r²SCAN gives ZnTiF6 in Fm-3m a heat of formation of -3.28 eV/atom.

r²SCAN predicts that AlCaF₆ in No. 225 has a heat of formation of -3.41 eV/atom.

DFT-LDA predicts that AuCoMg₄Rh₂ in No. 166 (remark: doubtful: it includes the strain energy of another functional's geometry) has a heat of formation of -0.33 eV/atom.

GGA-PBEsol gives ordered Cs₀.₅Rb₁.₅PCl₅ in No. 25 a heat of formation of -1.37 eV/atom.

r²SCAN gives Sc₄Se₃Ti in No. 65 (remark: not the ground state) a heat of formation of -1.07 eV/atom.

DFT-LDA gives ordered Zr₀.₅Ti₀.₅S₂ in No. 12 a heat of formation of -1.49 eV/atom.

HSE predicts that Ca₃Pt₂Sr₂ in No. 12 has a heat of formation of -0.65 eV/atom.

rVV10 predicts that Cu3Ag6In2 in C2/m (remark: doubtful: it includes the strain energy of another functional's geometry) has a heat of formation of 0.07 eV/atom.

MACE-MPA-0 (machine-learned potential) predicts that Ca₂Se₃Y in No. 164 has a heat of formation of -1.94 eV/atom.

PET-MAD-S 1.6 (machine-learned potential) predicts that TaSiC2 in P-4m2 has a heat of formation of -0.01 eV/atom.

HSE predicts that NaBa2O6At in Fm-3m has a heat of formation of -1.75 eV/atom.

rev-vdW-DF2 gives Cu₂MgSe₄Si in No. 121 a heat of formation of -0.53 eV/atom.

r2SCAN+D3(BJ) gives C4Se6 in P21/c (remark: doubtful: it includes the strain energy of another functional's geometry) a heat of formation of 0.56 eV/atom.

DFT-LDA gives Cd₅O₁₂V₄ in No. 15 (remark: doubtful: it includes the strain energy of another functional's geometry) a heat of formation of -1.94 eV/atom.

OFR2 gives Ba₂CuPtSb₂ in No. 187 a heat of formation of -0.91 eV/atom.

MACE-MPA-0 (machine-learned potential) gives SnPb2Si13 in P-42m a heat of formation of 0.20 eV/atom.

GGA-PBEsol gives MgCoIrSn in F-43m a heat of formation of -0.22 eV/atom.

AM05 gives Mg₃Se₅TeZn₃ in No. 156 (remark: doubtful: it includes the strain energy of another functional's geometry) a heat of formation of -0.85 eV/atom.

r²SCAN predicts that BiCsLiTl in No. 160 has a heat of formation of -0.46 eV/atom.

GGA-PBEsol gives InN₆Sc₅ in No. 123 a heat of formation of -1.72 eV/atom.

PET-OMAD-S (machine-learned potential) gives ordered Hg₀.₅Cd₀.₅Te in No. 186 a heat of formation of -0.25 eV/atom.

PET-MAD-S 1.6+D3(BJ) (machine-learned potential) gives indium(III) telluride in No. 109 a heat of formation of -0.40 eV/atom. In experiments on In2Te3 (F-43m), the formation enthalpy is -0.3974 eV/atom.

SevenNet-l3i5 (machine-learned potential) predicts that AgAl₃Cu₃ in No. 160 has a heat of formation of -0.09 eV/atom.

GGA-PBEsol predicts that Sr3PbSn2O9 in P-3m1 has a heat of formation of -2.10 eV/atom.